Simulation summary

At the r2SCAN level, a Sr–Sn defect pair (SrHf–SnHf) in monoclinic hafnium oxide (P2₁/c, monoclinic) (charge state -2) (remark: such values missed their lab check, which had only other elements) shows a Hf 4f EB(defective) − EB(pristine) in the initial-state picture for an atom 2.9 Å from the defect centre of -0.73 eV and a Hf 4f EB(defective) − EB(pristine) in the initial-state picture for an atom 3.1 Å from the defect centre of -0.44 eV.